DFT results

Crystal; Case; Theory; Remark; Harmonic O-H stretch wavenumber [cm-1]; O-H bond length [Å]; Bader charge of H [e]
a-In-Si-O (In:Si = 5:1) containing an H_i defect; charge -1, H bonded to an O whose In neighbours lie at 2.10 and 2.25 Å, next O at 1.85 Å from the H; r2SCAN; "a learned potential made the glass; this method's wavenumbers just missed their lab check"; 3612; 0.969; 0.58
a-In-Si-O (In:Si = 14:1) containing an H_i defect; q = -1, O–H group with O–In = 2.19, 2.23, 2.31 Å and H···O = 1.97 Å to the next O; r2SCAN; "a learned potential made the glass; this method's wavenumbers just missed their lab check"; 3470; 0.979; 0.57
H interstitial in amorphous In-Si-Zn-O (In:Si:Zn = 3:1:2); q = +1, O–H group with O–In = 2.12, 2.22, 2.54 Å and H···O = 2.58 Å to the next O; r2SCAN; "a learned potential made the glass; this method's wavenumbers just missed their lab check"; 3716; 0.968; 0.58
a-In-Ti-O (In:Ti = 5:1) containing an H_i defect; q = -1, O–H group with O–In = 2.21, 2.24, 2.36 Å and H···O = 1.9 Å to the next O; r2SCAN; "a learned potential made the glass; this method's wavenumbers just missed their lab check"; 3420; 0.980; 0.59
a-In-Sb-O (In:Sb = 5:1) containing an H_i defect; charge -1, H bonded to an O whose Sb neighbours lie at 2.01 and 2.25 Å, next O at 1.47 Å from the H; r2SCAN; "a learned potential made the glass; this method's wavenumbers just missed their lab check"; 2588; 1.025; 0.64